Calculated properties

We ran TPSS on YSe (Fm-3m) (on the lattice of YS) and found that its density of states within about 0.2 eV of the Fermi level is 0.429 states/eV per atom and its mean Fermi velocity is 9.527 10⁵ m/s.

We ran PBE on BaSrCrBiO₆ (F4̄3m) and found that its density of states within about 0.2 eV of the Fermi level is 0.551 states/eV per atom, its spin polarisation near the Fermi level is 95.29 % and its largest spin moment on one atom is 0.955 μB.

When Ge₂SbGaTe₅ (P3m1) is calculated with TPSS, the density of states within about 0.2 eV of the Fermi level is 0.271 states/eV per atom.

We ran PBEsol on B1 tin monocarbide and found that its density of states within about 0.2 eV of the Fermi level is 0.423 states/eV per atom, its mean Fermi velocity is 6.610 10⁵ m/s, its shear modulus (Hill average) is 105.7 GPa, its Young's modulus (Hill average) is 255.8 GPa, its elastic constant C11 is 264.0 GPa and its elastic constant C12 is 88.28 GPa.

We ran r2SCAN+rVV10 on δ-niobium(III) nitride and found that its density of states within about 0.2 eV of the Fermi level is 0.435 states/eV per atom and its mean Fermi velocity is 8.831 10⁵ m/s.

We ran PBE on ordered Mg₀.₅Cd₀.₅ScV (Cmmm) (+1.6% biaxial strain in the (001) plane) and found that its density of states within about 0.2 eV of the Fermi level is 0.661 states/eV per atom, its energy relative to the unstrained cell is 1.905 meV/atom and its mean in-plane stress, positive in tension is 1.032 GPa.

We ran r²SCAN on a sheet of NbOSe and found that its density of states within about 0.2 eV of the Fermi level is 1.176 states/eV per atom.

We ran PBE on hexagonal molybdenum monophosphide and found that its density of states within about 0.2 eV of the Fermi level is 0.411 states/eV per atom and its mean Fermi velocity is 5.942 10⁵ m/s.

When Ag₃Au₅ (I4/mmm) (-1% biaxial strain in the (110) plane) is calculated with PBEsol (remark: doubtful: the k-mesh, or the interpolation on it, may be too coarse), the density of states within about 0.2 eV of the Fermi level is 0.283 states/eV per atom.

We ran r²SCAN on Ni₈CN (Fm3̄m) (on the lattice of Fe8CN) and found that its density of states within about 0.2 eV of the Fermi level is 1.468 states/eV per atom, its spin polarisation near the Fermi level is -74.59 % and its largest spin moment on one atom is 0.852 μB.

When W (Im-3m) is calculated with PBE, the density of states within about 0.2 eV of the Fermi level is 0.451 states/eV per atom and the mean Fermi velocity is 8.089 10⁵ m/s.

In experiments on MnB2 (P6/mmm), the ordered moment is 2.6 μB (for Mn, 77 K). When MnB₂ (manganese diboride) (P6/mmm) is calculated with PBEsol (remark: not the ground state), the density of states within about 0.2 eV of the Fermi level is 0.309 states/eV per atom, the mean Fermi velocity is 4.987 10⁵ m/s, the spin polarisation near the Fermi level is -1.40 % and the largest spin moment on one atom is 1.706 μB.

We ran revPBE on HfCo₃P₂ (P6/mmm) and found that its density of states within about 0.2 eV of the Fermi level is 0.834 states/eV per atom, its spin polarisation near the Fermi level is 33.98 % and its largest spin moment on one atom is 0.298 μB.

When Nb2Zr2N3 (I4/mmm) (+2.4% uniaxial strain along [110]) is calculated with AM05, the density of states within about 0.2 eV of the Fermi level is 0.460 states/eV per atom, the energy relative to the unstrained cell is 7.120 meV/atom and the uniaxial stress, positive in tension is 7.561 GPa.

When Pt₄AgCuIn₂ (P4/mmm) (-4.5% uniaxial strain along [110]) is calculated with r²SCAN, the density of states within about 0.2 eV of the Fermi level is 0.246 states/eV per atom.

We ran revPBE on ordered Zr₀.₂Ti₀.₈N (I4/m) (-1% biaxial strain in the (001) plane) and found that its density of states within about 0.2 eV of the Fermi level is 0.410 states/eV per atom.